Simulation summary

CaAsTe₃ in R3̄, free-standing 2D crystal, 3 ML
functional: DFT-LDA
VBM depth below vacuum: 5.69 eV

zinc-blende HfC in F-43m, (110) surface, 3.6 Å film
functional: DFT (PBE)
VBM depth below vacuum: 3.75 eV

ordered Ga₀.₂₅Al₀.₇₅N(010) surface in Cm, film 4.7 angstroms in thickness
functional: DFT (PBE)
VBM depth below vacuum: 5.40 eV

Al₃NPAs(112̄0) surface in P3m1, film 5.5 angstroms in thickness
functional: DFT (r2SCAN)
VBM depth below vacuum: 5.44 eV

zinc-blende GaAs(110) surface in F4̄3m, film 12.1 angstroms in thickness
functional: HSEsol
VBM depth below vacuum: 5.38 eV
expt.: ionisation energy = 5.56 eV (single crystal, (110) face, cleaved surface, photoelectric yield)

cubic GaP(110) surface, film 3.8 angstroms in thickness
functional: PBE+D4
VBM depth below vacuum: 5.58 eV
expt.: ionisation energy = 5.98 eV (single crystal, (110) face, 1x1 surface)

TiS₂ in P3̄m1, free-standing 2D crystal, 1-layer
functional: optB88-vdW
VBM depth below vacuum: 5.86 eV

SnSSe in Cm, sheet, 1 layer
functional: PBE+rVV10L
remark: doubtful
VBM depth below vacuum: 6.20 eV

r-BN, free-standing 2D crystal, 3 ML
functional: r2SCAN+rVV10
remark: doubtful
VBM depth below vacuum: 6.11 eV

wurtzite GaSb(112̄0) surface, film 6.5 angstroms in thickness
functional: PBE+D3(BJ)
VBM depth below vacuum: 4.76 eV
expt.: GaSb (F-43m): ionisation energy = 4.76 eV

CdGeO₃(112̄0) surface in R3̄c, film 5.3 angstroms in thickness
functional: HSE06@PBE
VBM depth below vacuum: 7.42 eV

Ga₃Al₂P₂As₃(100) surface in Imm2, film 8.0 angstroms in thickness
functional: r2SCAN+D3(BJ)
VBM depth below vacuum: 5.58 eV

Sc₃Y₂N₅(110) surface in I4/mmm, film 4.7 angstroms in thickness
functional: r2SCAN+D3(BJ)-ATM
VBM depth below vacuum: 3.15 eV

Cs₂ZrF₆(101̄0) surface in P3̄m1, film 5.4 angstroms in thickness
functional: HSE06@PBE
VBM depth below vacuum: 8.94 eV

AlGaMgO4 in R3m, (11-20) surface, 6.3 Å film
functional: DFT (PBEsol)
VBM depth below vacuum: 6.18 eV

Nb2AsP in Imm2, (010) surface, 3.4 Å film
functional: DFT-LDA
VBM depth below vacuum: 5.12 eV

Mg2Pb, (110) film, about 10 Å thick
functional: DFT (r2SCAN)
VBM depth below vacuum: 3.70 eV

wurtzite ZnSe in P63mc, (10-10) surface, 10.4 Å film
functional: DFT (PBEsol)
VBM depth below vacuum: 5.66 eV
expt.: ZnSe (F-43m): ionisation energy = 6.82 eV (vacuum-cleaved surface)

diamond cubic Si in Fd-3m, (001) surface, 9.5 Å film, hydrogen-capped
functional: DFT (r2SCAN)
VBM depth below vacuum: 5.26 eV

In₂AlPAs₂(010) surface in Cm, film 4.1 angstroms in thickness
functional: HSE06@PBE
VBM depth below vacuum: 5.76 eV

ordered Hf₀.₅Zr₀.₅Se₂ in C2/m, free-standing 2D crystal, 2 ML
functional: DFT-LDA
VBM depth below vacuum: 5.69 eV

BiSbSTe₂ in R3m, free-standing 2D crystal, 2 ML
functional: optB86b-vdW
remark: doubtful
VBM depth below vacuum: 4.65 eV

LaNbO4 in I41/a, (001) surface, 11.7 Å film
functional: DFT (PBE)
VBM depth below vacuum: 6.91 eV

ordered HgS₀.₂Te₀.₈(100) surface in Imm2, film 9.1 angstroms in thickness
functional: DFT (PBEsol)
VBM depth below vacuum: 5.02 eV